Computed values

bare WC(0001), ending in W, ordered monolayer of the carboxylic acid C13H26O2 (R-COOH → RCOO* + ½ H2, R = dodecyl), packing density 3.9 molecules/nm², 2 per supercell; rev-vdW-DF2 (remark: a carboxylate has bent over, and binds through its carbon too); n(gauche) for the tail bonds: 0 per cell; mean number of adsorbate–substrate bonds: 3.5 per molecule; average O(molecule)–W(surface) bond distance: 2.06 Å; average C(molecule)–W(surface) bond distance: 2.50 Å
hydrogen interstitial (H_i) in a-In-Hf-Zn-O with In:Hf:Zn = 3:1:2, 145-atom supercell, sample 2; HSE06 (relaxed in HSE06) + transition-state theory with r2SCAN prefactors (remark: a learned potential made the glass; the activation energy is too high, to judge by measurements on In-Ga-Zn oxides); Ea from an Arrhenius fit of the defect diffusivity over 100–400 °C, charge state +1: 1.13 eV; log10 of the diffusion pre-exponential factor D0 in cm²/s, charge state +1, 100 to 400 °C: -0.9
pristine platinum (111) substrate, surface Pt atom (bonded to 9 Pt, and to C and O of the adsorbate; 0.4 Å above the adsorbate-free surface's top heavy atom) beside the adsorbed product of the step OMe* → O* + CH3* (earlier: OMe is adsorbed alone), adsorbate coverage of 0.94 per nm²; r2SCAN on r2SCAN+rVV10 geometries (remark: the program warned about the relaxation's electronic state; the product may have lower forms); atoms-in-molecules (AIM) charge on Pt in the ground state: 0.29 e; Bader charge on Pt in the core-hole state, including the charge of the hole: 0.27 e
MoBr2* → MoBr* + Br* on the Mo/Si-terminated (110) surface of tetragonal MoSi2; harmonic transition-state theory on optB88-vdW//rev-vdW-DF2 (remark: the same calculation in rev-vdW-DF2 missed its lab check on barriers); log10 k_fwd (s⁻¹) at 200 °C: 1.8; log10 k_fwd (s⁻¹) at 300 °C: 3.8; log10 k_fwd (s⁻¹) at 400 °C: 5.1; log10 of the site-normalized backward rate constant in s⁻¹ at unit coverages, 300 °C: 8.1
zinc-blende GaP (space group F-43m), F on P's site, neutral, F relaxed off the site, like an interstitial beside a vacancy; PBEsol (partly with r2SCAN force constants) + T-matrix (remark: not checked against measurements; rough, as an atom is too loosely held to be harmonic); f_res,min from the phonon scattering phase shifts, sharp or broad resonance: 2.0 THz
third transition state in the aqueous cleavage of the Si-O bond of Si(OH)2F-OH by H2F3⁻, 3 further explicit waters, etchant at 1 mol/L, associative path; at this point: Si-O breaks; ωB97M-V/SMD//B3LYP-D4; Si–O(leaving group) Wiberg bond index: 0.17; IAO charge on the central Si atom: 2.02 e; partial charge on the leaving oxygen from intrinsic atomic orbital analysis: -0.79 e
product complex (PC) of the gas-phase silylation reaction Sc(N(CH3)2)3 + SiH4 → Sc(N(CH3)2)2(SiH3) + HN(CH3)2, singlet state; ωB97X-D3(BJ); length of the Sc–N bond that is cleaved in the reaction: 2.28 Å; Mayer bond index of the Sc-N bond that the reaction cleaves: 0.37; length of the H–Si bond that is cleaved in the reaction: 3.44 Å; Mayer bond index of the H-Si bond that the reaction cleaves: 0.00; d(Sc–Si) for the bond formed by the reaction: 2.77 Å; Sc-Si Mayer bond order (bond formed by the reaction): 0.80
ZrSi2 (space group Cmcm), Sn migration by the vacancy mechanism, on Si's site, paired with a vacancy of Si, axes c < a < b; RPBE on r2SCAN geometries (remark: not checked against measurements); impurity–vacancy binding energy (positive if attractive): 0.04 eV
clean Cu2O(111) surface, Cl atom (bonded to Si, and to Cu of the surface) of intact adsorbed SiMe3Cl, adsorbate coverage of 0.81 per nm²; r2SCAN ΔSCF on r2SCAN+rVV10 geometries (remark: not checked against measurements; another termination may be more stable; the surface is metastable, as it has a lower form; includes a rearrangement of the slab; at best metastable, as a reacted form is lower); Cl 2p3/2 binding energy shift relative to Cl bonded to Si in gas-phase trimethylchlorosilane: 0.26 eV; initial-state part of the Cl 2p3/2 shift (relative to Cl bonded to Si in gaseous SiMe3Cl): 2.23 eV; final-state (screening) part of the Cl 2p3/2 shift (relative to Cl bonded to Si in gaseous SiMe3Cl): -1.97 eV
pristine palladium (111) substrate, C atom (in C5MoO5; bonded to O and Mo, and to Pd of the surface; one of 3 alike) of reacted Mo(CO)6 (split into C5MoO5 (on Pd) and CO (on Pd)), adsorbate coverage of 0.95 per nm²; RPBE ΔSCF on r2SCAN+rVV10 geometries (remark: its lab check passed, but had no case like this; other products may be lower); binding energy of the C 1s photoemission line (zero at the Fermi level, calibrated using one measured line): 285.24 eV
amorphous TeO2, reaction Te-O + HF → Te-F + H-O of one molecule with one Te-O bond, at one 1.89 Å bond picked for a low transition state, with the attacked Te bonded to 4 O, and the leaving O to 2 Te at an angle of 107° to the bond, at the transition state; r2SCAN+rVV10 (remark: a learned potential made the glass; the highest of 3 saddles); Te(attacked)–O(leaving) distance: 1.97 Å; Te(attacked)–F(molecule) distance: 3.18 Å; r(F_mol···H_transferred): 1.18 Å; leaving O–transferred H separation: 1.18 Å
α-MoO3 (space group No. 62), W interstitial defect (W_{i}); hybrid DFT (HSE06); W–O nearest-neighbour bond length for charge +6: 1.84 Å; W–O nearest-neighbour bond length for charge +5: 1.80 Å; W–O nearest-neighbour bond length for charge +3: 1.77 Å; W–O nearest-neighbour bond length for charge +2: 1.75 Å; W–O nearest-neighbour bond length for charge +1: 1.83 Å; W–O nearest-neighbour bond length for charge 0: 1.82 Å
monoclinic HfO2, complex of a W-for-Hf substitution and an Y-for-Hf substitution (WHf–YHf), most favourable atomic arrangement for each defect charge; hybrid DFT (HSE06) (remark: not checked against measurements); relaxation volume of the defect with charge +1, electron chemical potential at the VBM: 1.3 Å³; relaxation volume at charge +1, Fermi level at the bottom of the conduction band: 1.4 Å³; sensitivity of the defect formation energy to biaxial tensile strain in the (001) plane, charge state +1, electron chemical potential at the VBM: 3 meV/%; strain derivative of the defect formation energy under uniaxial tension along [100], charge state +1, Fermi level at the VBM: 20 meV/%
O at an interstitial site in amorphous Ga-Zn oxide (Ga:Zn = 1:2 at. ratio), averaged across sites, EF at the CBM, relative to half the O2 energy; HSE06 (relaxed in HSE06) (remark: a learned potential made the glass; not checked against measurements, and a related check on crystals missed); defect formation energy, q = 0: 0.79 eV; defect formation energy, q = -1: -0.20 eV; defect formation energy, q = -2: -1.91 eV
cubic SrTiO3 (Pm-3m) containing 1.0×10²¹ cm⁻³ substitutional Sb on Ti sites (6.25% site fraction), neutral dopants in a periodic supercell, undoped r2SCAN lattice parameters, without SOC; HSE06 on r2SCAN geometries (remark: not checked against measurements; forms that distort the whole host were lower); dopant-induced energy shift of the lowest-lying state split from the valence-band edge: -0.213 eV; spectral weight carried by the lowest component of the split valence band maximum: 21 %; dopant-induced energy shift of the second-lowest-lying state split from the valence-band edge: -0.052 eV; spectral weight in the next-to-lowest level arising from valence band edge splitting: 78 %
hexagonal GaN, complex of a Fe-for-Ga substitution and a N-site vacancy (FeGa–VN), M_tot = 5 μ_B at q = +1, M_tot = 4 μ_B at q = 0; DD-r2SCAN + one-dimensional multiphonon theory with HSE06 coupling (remark: other routes probably dominate; such values missed their lab check badly, and real capture can be far faster); direct multiphonon hole capture cross-section at room temperature, charge state 0: 1.4e-23 cm²
vacancy-compensated Ba-doped Pca2₁ Hf0.75Zr0.25O2, Ba on 3.12% of cation sites and vacancies on 1.56% of O sites, unstressed, one Hf23Zr8BaO63 SQS, uniform polarization inversion, polar → tetragonal → reversed polar; DFT (r2SCAN) (remark: the same calculation in r2SCAN+rVV10 missed its lab check; real films switch at far lower fields); homogeneous-switching coercive field from the path's steepest slope, forward: 13.5 MV/cm; homogeneous-switching coercive field from the path's steepest slope, backward: 7.8 MV/cm
alpha-Al2O3 (space group No. 167), complex of a C-for-Al substitution and a Zn-for-Al substitution (CAl–ZnAl), most favourable atomic arrangement for each defect charge; DD-r2SCAN (remark: not checked against measurements); relaxation volume of the defect with charge +1, electron chemical potential at the VBM: 7.2 Å³; relaxation volume at charge +1, Fermi level at the bottom of the conduction band: 15.2 Å³
amorphous Ga2O3, O atom (bonded to 3 Ga; 2.28 Å from the defect) at interstitial H (charge -1; as H on metal; nearest metals Ga at 1.6 Å, Ga at 1.8 Å, Ga at 2.8 Å, Ga at 2.8 Å and Ga at 3.0 Å); DFT (r2SCAN) (remark: such values missed their lab check; a learned potential made the glass; usually not the lowest form at this charge; includes a lasting rearrangement of the glass); electric quadrupole coupling constant C_Q of the O-17 nucleus: 4.01 MHz; quadrupolar asymmetry parameter ηQ: 0.27
Mo/V(110), single adatom at a close-packed step; transition-state theory on PBEsol (remark: the same calculation in r2SCAN+rVV10 missed its lab check on barriers; the adatom is metastable, as it's lower once it enters or rearranges the surface); interlayer mass-transport rate per path, hopping mechanism, downward, at 25 °C: 1.1e-13 s⁻¹; interlayer mass-transport rate per path, hopping mechanism, downward, at 100 °C: 1.4e-08 s⁻¹; interlayer mass-transport rate per path, hopping mechanism, downward, at 250 °C: 0.0086 s⁻¹; interlayer mass-transport rate per path, hopping mechanism, downward, at 400 °C: 14 s⁻¹
a-InGaZnO (In:Ga:Zn = 2:3:1), In atom (bonded to 6 O; 3.57 Å from the defect) at interstitial H (charge +1; as a hydroxyl; nearest metals Ga at 2.5 Å, In at 2.6 Å, Ga at 2.7 Å, In at 2.9 Å and Ga at 2.9 Å); DFT (r2SCAN) (remark: not checked against measurements; a learned potential made the glass; without the cell's charged background, about 0.2 eV higher per unit of positive charge; with the core hole its sign may differ); initial-state In 1s core-level binding energy shift relative to the In average in the defect-free film: -0.17 eV; In 1s binding energy shift without final-state effects, relative to the same atom in the absence of the defect: 0.12 eV
interstitial F at a Σ5 (310)[001] symmetric tilt grain boundary in C1-structured CoSi2, most stable interstitial site that displaces no host atom, one solute atom per 0.89 nm²; DFT (r2SCAN) (remark: not checked against measurements); segregation energy from its most stable form, which pushes one Co off its site into an interstice, in bulk CoSi2 (negative if bound): -1.30 eV
β-Si3N4(0001) with 6.0 NH2 and 6.0 NH per nm², etch step (*N)2SiF2 + HCl(g) → (*N)SiClF2 + *NH (HCl breaking the Si-N back bond; once the site has reacted with 1 HF; the site also has a dative bond to *NH2), 1.50 nm² cell; r2SCAN+rVV10; ΔZPE of activation from the adsorbed state: -0.11 eV; zero-point vibrational energy correction to the TS energy, with separated reactants as the zero of energy: 0.03 eV; ZPE(product) − ZPE(separated reactants): 0.13 eV
Pt/InAs(110) (single adatom, bare surface); HSE06+D3(BJ)//r2SCAN+rVV10 (remark: the same calculation in r2SCAN+rVV10 missed its lab check on metal adatoms; the adatom is metastable, as it's lower once it enters or rearranges the surface); adsorption energy referenced to the isolated gas-phase atom (negative if bound): -4.628 eV